DFT results

| Compound | System | Theory | Remark | Binding energy of the Ru 3d5/2 photoemission line (zero at the Fermi level, calibrated using one measured line) [eV] | Binding energy offset of the ruthenium 3d5/2 photoemission peak from the substrate's own peak [eV] |
|---|---|---|---|---|---|
| O(2×2)/Ru(0001) surface with hcp-site O at 1/4 ML coverage | surface Ru atom (bonded to 9 Ru, and to N of the adsorbate; 1.1 Å below the adsorbate-free surface's top heavy atom) beside intact adsorbed NF3, coverage = 0.99/nm2 | RPBE ΔSCF on r2SCAN+rVV10 geometries | its lab check passed, but had no case like this; at best metastable, as a reacted form is lower | 279.64 | -0.35 |